DFT results

PET-OMat-S (machine-learned potential) predicts that Cd2S2Te3Zn3 (#160) has a shear modulus (Hill average) of 17.56 GPa, a Young's modulus (Hill average) of 46.58 GPa, an elastic constant C11 of 71.68 GPa, an elastic constant C12 of 31.50 GPa, an elastic constant C13 of 27.74 GPa and an elastic constant C33 of 86.08 GPa.
PET-OMat-S (machine-learned potential) predicts that PPtS (#198) has a shear modulus (Hill average) of 35.86 GPa, a Young's modulus (Hill average) of 97.83 GPa, an elastic constant C11 of 163.3 GPa, an elastic constant C12 of 98.28 GPa, an elastic constant C44 of 38.29 GPa and a Poisson's ratio (Hill average) of 0.364.
PET-OMAD-S (machine-learned potential) predicts that Cu3SbSeTe3 (#8) has a shear modulus (Hill average) of 17.20 GPa, a Young's modulus (Hill average) of 46.96 GPa, a highest zone-centre vibration of the computed cell of 210.4 cm⁻¹, an energy of mixing from Cu3SbSe4 and Cu3SbTe4 in the I-42m structure of 2.366 meV/atom, a Poisson's ratio (Hill average) of 0.365 and a longitudinal speed of sound in a polycrystal of 3.618 km/s.
HSE06 gives BiO8V2Y (#119) a shear modulus (Hill average) of 46.27 GPa, a Young's modulus (Hill average) of 124.1 GPa, an energy of mixing from BiVO4 and YVO4 in the I41/amd structure of 5.07 meV/atom, a Poisson's ratio (Hill average) of 0.341, a longitudinal speed of sound in a polycrystal of 6.013 km/s and a transverse speed of sound in a polycrystal of 2.954 km/s.
PET-MAD-S 1.6 (machine-learned potential) gives InY8Zn2 (#12) a shear modulus (Hill average) of 28.08 GPa, a Young's modulus (Hill average) of 70.50 GPa, a Poisson's ratio (Hill average) of 0.255, a longitudinal speed of sound in a polycrystal of 4.064 km/s, a transverse speed of sound in a polycrystal of 2.329 km/s and an elastic Debye temperature of 254.0 K.
SevenNet-l3i5+D3(BJ) (machine-learned potential) gives Ga3In3SSe5 (#8) a shear modulus (Hill average) of 11.48 GPa, a Young's modulus (Hill average) of 30.20 GPa and a Poisson's ratio (Hill average) of 0.316.
PET-OMat-S (machine-learned potential) gives Co5FeGa4 (#123) a shear modulus (Hill average) of 67.70 GPa, a Young's modulus (Hill average) of 179.6 GPa, an elastic constant C11 of 220.7 GPa, an elastic constant C12 of 149.8 GPa, an elastic constant C13 of 149.1 GPa and an elastic constant C33 of 215.3 GPa.
r2SCAN predicts that KMgCuSe2 (P2/c) has a shear modulus (Hill average) of 8.96 GPa, a Young's modulus (Hill average) of 23.59 GPa, a Poisson's ratio (Hill average) of 0.317, a longitudinal speed of sound in a polycrystal of 3.048 km/s, a transverse speed of sound in a polycrystal of 1.578 km/s and an elastic Debye temperature of 176.8 K.
MACE-MPA-0 (machine-learned potential) predicts that AlGa3Bi4S8 (P-1) has a shear modulus (Hill average) of 23.10 GPa, a Young's modulus (Hill average) of 62.80 GPa, a highest zone-centre vibration of the computed cell of 348.8 cm⁻¹, an energy of mixing from AlBiS2 and GaBiS2 in the C2/c structure of -2.237 meV/atom, a Poisson's ratio (Hill average) of 0.359 and a longitudinal speed of sound in a polycrystal of 4.194 km/s.
Stillinger-Weber (force field) gives Hg2S2SeTe2Zn3 (#8) a shear modulus (Hill average) of 26.46 GPa, a Young's modulus (Hill average) of 70.57 GPa, a highest zone-centre vibration of the computed cell of 419.8 cm⁻¹, an energy of mixing from Hg2Zn3Se3Te2 and Hg2Zn3S3Te2 in the Cm structure of -0.179 meV/atom, a Poisson's ratio (Hill average) of 0.334 and a longitudinal speed of sound in a polycrystal of 4.063 km/s.
MACE-MPA-0+D3(BJ) (machine-learned potential) gives K2Li2S4Ti (#1) a shear modulus (Hill average) of 12.44 GPa, a Young's modulus (Hill average) of 31.56 GPa, a highest zone-centre vibration of the computed cell of 508.7 cm⁻¹, a Poisson's ratio (Hill average) of 0.269, a longitudinal speed of sound in a polycrystal of 4.274 km/s and a transverse speed of sound in a polycrystal of 2.404 km/s.
PET-OMat-S (machine-learned potential) gives Ag4Au3 (#12) a shear modulus (Hill average) of 16.09 GPa, a Young's modulus (Hill average) of 45.86 GPa, a Poisson's ratio (Hill average) of 0.425, a longitudinal speed of sound in a polycrystal of 3.050 km/s, a transverse speed of sound in a polycrystal of 1.100 km/s and an elastic Debye temperature of 141.3 K.
PET-MAD-S 1.6 (machine-learned potential) gives Al2Se2S (P1) a shear modulus (Hill average) of 22.46 GPa, a Young's modulus (Hill average) of 55.18 GPa, a highest zone-centre vibration of the computed cell of 492.9 cm⁻¹, an energy of mixing from Al2S3 and Al2Se3 in the Imm2 structure of 4.187 meV/atom, a Poisson's ratio (Hill average) of 0.229 and a longitudinal speed of sound in a polycrystal of 4.366 km/s.
PBEsol predicts that Pb3SSe3Sn (#8) (remark: doubtful: it relaxed to a cell whose proportions differ from the given one's by over 8%) has a shear modulus (Hill average) of 30.41 GPa, a Young's modulus (Hill average) of 76.98 GPa, a Poisson's ratio (Hill average) of 0.266, a longitudinal speed of sound in a polycrystal of 3.514 km/s, a transverse speed of sound in a polycrystal of 1.985 km/s and an elastic Debye temperature of 218.7 K.
PET-OMat-S (machine-learned potential) predicts that Ge4TiV4Zr (#83) has a shear modulus (Hill average) of 79.58 GPa, a Young's modulus (Hill average) of 202.1 GPa, a highest zone-centre vibration of the computed cell of 314.0 cm⁻¹, an energy of mixing from TiV2Ge2 and ZrV2Ge2 in the P4/mbm structure of 6.309 meV/atom, a Poisson's ratio (Hill average) of 0.270 and a longitudinal speed of sound in a polycrystal of 6.082 km/s.
PET-MAD-S 1.6 (machine-learned potential) gives Mo3PtSe4Te4 (#160) a shear modulus (Hill average) of 30.91 GPa, a Young's modulus (Hill average) of 79.64 GPa, an elastic constant C11 of 110.9 GPa, an elastic constant C12 of 41.56 GPa, an elastic constant C13 of 38.43 GPa and an elastic constant C33 of 105.9 GPa.
MACE-MPA-0 (machine-learned potential) predicts that Ba3Ni2O6 (#139) has a shear modulus (Hill average) of 42.69 GPa, a Young's modulus (Hill average) of 109.9 GPa, an elastic constant C11 of 129.7 GPa, an elastic constant C12 of 70.37 GPa, an elastic constant C13 of 54.22 GPa and an elastic constant C33 of 158.8 GPa.
MACE-MPA-0 (machine-learned potential) gives Eu2Ir3Pt (#166) a shear modulus (Hill average) of 60.31 GPa, a Young's modulus (Hill average) of 161.1 GPa, a highest zone-centre vibration of the computed cell of 182.6 cm⁻¹, an energy of mixing from EuPt2 and EuIr2 in the Fd-3m structure of 23.79 meV/atom, a Poisson's ratio (Hill average) of 0.336 and a longitudinal speed of sound in a polycrystal of 3.936 km/s.
MACE-MPA-0 (machine-learned potential) gives CrIr4 (I4/m) a shear modulus (Hill average) of 206.3 GPa, a Young's modulus (Hill average) of 520.1 GPa, an elastic constant C11 of 616.9 GPa, an elastic constant C12 of 220.8 GPa, an elastic constant C13 of 252.9 GPa and an elastic constant C33 of 572.3 GPa.
SevenNet-l3i5 (machine-learned potential) gives I2La2O8SbY3 (#107) a shear modulus (Hill average) of 18.78 GPa, a Young's modulus (Hill average) of 51.16 GPa, a highest zone-centre vibration of the computed cell of 608.8 cm⁻¹, an energy of mixing from LaY2O4I and LaSb2O4I in the P4/mmm structure of -23.56 meV/atom and a Poisson's ratio (Hill average) of 0.362.
PET-OMat-S (machine-learned potential) predicts that Hf3ZrNi4Ge4 (Pm) has a shear modulus (Hill average) of 59.07 GPa, a Young's modulus (Hill average) of 156.8 GPa, a highest zone-centre vibration of the computed cell of 278.9 cm⁻¹, an energy of mixing from HfNiGe and ZrNiGe in the Pnma structure of 0.120 meV/atom, a Poisson's ratio (Hill average) of 0.328 and a longitudinal speed of sound in a polycrystal of 4.726 km/s.
PET-OMat-S (machine-learned potential) predicts that HfMn2P2 (#139) has a shear modulus (Hill average) of 94.96 GPa, a Young's modulus (Hill average) of 244.8 GPa, an elastic constant C11 of 332.2 GPa, an elastic constant C12 of 96.55 GPa, an elastic constant C13 of 141.7 GPa and an elastic constant C33 of 320.0 GPa.
PBEsol predicts that Pb6S2Se3Te (#12) has a shear modulus (Hill average) of 29.42 GPa, a Young's modulus (Hill average) of 74.45 GPa and a Poisson's ratio (Hill average) of 0.266.
MACE-MPA-0 (machine-learned potential) predicts that CrKO6Os (#149) (remark: not the ground state) has a shear modulus (Hill average) of 18.70 GPa, a Young's modulus (Hill average) of 49.46 GPa, an elastic constant C11 of 132.4 GPa, an elastic constant C12 of 72.13 GPa, an elastic constant C13 of 18.76 GPa and an elastic constant C33 of 38.39 GPa.
PBEsol predicts that LiSbSe2 (#141) has a shear modulus (Hill average) of 31.18 GPa, a Young's modulus (Hill average) of 77.53 GPa, an elastic constant C11 of 142.2 GPa, an elastic constant C12 of 26.77 GPa, an elastic constant C13 of 13.16 GPa and an elastic constant C33 of 81.77 GPa.
PET-OMat-S (machine-learned potential) predicts that MoNNb (#129) has a shear modulus (Hill average) of 141.3 GPa, a Young's modulus (Hill average) of 362.6 GPa, an elastic constant C11 of 456.5 GPa, an elastic constant C12 of 229.9 GPa, an elastic constant C13 of 162.9 GPa and an elastic constant C33 of 491.0 GPa.
SevenNet-0 (machine-learned potential) gives Pd8W (#139) a shear modulus (Hill average) of 46.85 GPa, a Young's modulus (Hill average) of 128.9 GPa, an elastic constant C11 of 256.2 GPa, an elastic constant C12 of 110.8 GPa, an elastic constant C13 of 154.6 GPa and an elastic constant C33 of 205.6 GPa.
SevenNet-l3i5 (machine-learned potential) predicts that AcNaPb2S4 (#119) has a shear modulus (Hill average) of 26.00 GPa, a Young's modulus (Hill average) of 66.15 GPa, an elastic constant C11 of 105.1 GPa, an elastic constant C12 of 19.42 GPa, an elastic constant C13 of 20.02 GPa and an elastic constant C33 of 106.3 GPa.
HSE06 predicts that BiCuRb5Sb (#160) has a shear modulus (Hill average) of 4.72 GPa, a Young's modulus (Hill average) of 12.65 GPa, an energy of mixing from Rb5CuSb2 and Rb5CuBi2 in the R-3m structure of 0.044 meV/atom, a Poisson's ratio (Hill average) of 0.340, a longitudinal speed of sound in a polycrystal of 2.179 km/s and a transverse speed of sound in a polycrystal of 1.073 km/s.
MEAM (force field) gives MoPd3 (#139) a shear modulus (Hill average) of 60.23 GPa, a Young's modulus (Hill average) of 165.2 GPa, an elastic constant C11 of 262.1 GPa, an elastic constant C12 of 186.6 GPa, an elastic constant C13 of 194.1 GPa and an elastic constant C33 of 254.4 GPa.
MACE-MPA-0 (machine-learned potential) predicts that Ag2Cr2S6Sb (#12) has a shear modulus (Hill average) of 15.80 GPa, a Young's modulus (Hill average) of 43.07 GPa, a Poisson's ratio (Hill average) of 0.363, a longitudinal speed of sound in a polycrystal of 4.175 km/s, a transverse speed of sound in a polycrystal of 1.937 km/s and an elastic Debye temperature of 229.3 K.
SevenNet-0+D3(BJ) (machine-learned potential) gives PbMnBr4 (P2/m) a shear modulus (Hill average) of 8.32 GPa, a Young's modulus (Hill average) of 21.38 GPa and a Poisson's ratio (Hill average) of 0.285.